Simulation summary

RuCoAl2 (space group P4/mmm) / DFT-PBEsol / near-Fermi-level density of states (DOS, window half-width ≈ 0.4 eV): 0.578 states/eV per atom
monoclinic IrO8Ru3 (space group P2/m, #10), N dopant on an O site (N_O) (site 4 of 4), 3.12% N / DFT-r2SCAN / near-Fermi-level density of states (DOS, window half-width ≈ 0.4 eV): 0.486 states/eV per atom
D023 Al3Hf, Sc dopant on a Hf site (Sc_Hf), 1 in 10 / DFT-r2SCAN / near-Fermi-level density of states (DOS, window half-width ≈ 0.4 eV): 0.261 states/eV per atom
monoclinic C3Ge5 (space group Cm, #8), As dopant on a C site (As_C) (site 2 of 3), 11.1% As / optB88-vdW / near-Fermi-level density of states (DOS, window half-width ≈ 0.4 eV): 0.173 states/eV per atom
body-centered cubic Li, neutral H interstitial (H_i), 54-atom cell / DFT-PBEsol / near-Fermi-level density of states (DOS, window half-width ≈ 0.4 eV): 0.465 states/eV per atom
monoclinic Ca2InPd2 (space group C2/c, #15) / DFT-r2SCAN / near-Fermi-level density of states (DOS, window half-width ≈ 0.4 eV): 0.402 states/eV per atom
Ta2W2Se5Te3 (space group P3m1) / r2SCAN+rVV10 (remark: doubtful) / near-Fermi-level density of states (DOS, window half-width ≈ 0.4 eV): 0.422 states/eV per atom
hexagonal CaCu5 (space group P6/mmm, #191), neutral Ca vacancy (V_Ca), 36-atom cell / DFT-r2SCAN / near-Fermi-level density of states (DOS, window half-width ≈ 0.4 eV): 0.349 states/eV per atom
TaMoN2 (space group P3m1), neutral Mo-on-Ta antisite (site 1 of 2), 32-atom cell / DFT-r2SCAN / near-Fermi-level density of states (DOS, window half-width ≈ 0.4 eV): 0.350 states/eV per atom
orthorhombic FeHf3Sc3Te2 (space group Amm2, #38) / DFT-r2SCAN / near-Fermi-level density of states (DOS, window half-width ≈ 0.4 eV): 0.792 states/eV per atom
hexagonal MoNbS2Se2 (space group P-6m2, #187), neutral S vacancy (V_S), 24-atom cell / DFT (LDA) (remark: doubtful) / near-Fermi-level density of states (DOS, window half-width ≈ 0.4 eV): 0.254 states/eV per atom
hexagonal C3Mo2W (space group P-6m2, #187), Nb dopant on a Mo site (Nb_Mo), 25% Nb / DFT-PBEsol / near-Fermi-level density of states (DOS, window half-width ≈ 0.4 eV): 0.294 states/eV per atom
6R-S2Ta / DFT-r2SCAN / near-Fermi-level density of states (DOS, window half-width ≈ 0.4 eV): 0.511 states/eV per atom
TaSiC2 (space group P63mc), P substituting for C (next to 3 Si and 1 Ta), 1 in 16 / DFT-r2SCAN / near-Fermi-level density of states (DOS, window half-width ≈ 0.4 eV): 0.309 states/eV per atom
tetragonal CN4Nb5 (space group I4/m, #87) / DFT-r2SCAN / near-Fermi-level density of states (DOS, window half-width ≈ 0.4 eV): 0.388 states/eV per atom
orthorhombic IrPtSi2 (space group Pmn21, #31), (100) face, 7.1 Å film / DFT-PBE / near-Fermi-level density of states (DOS, window half-width ≈ 0.4 eV): 0.441 states/eV per atom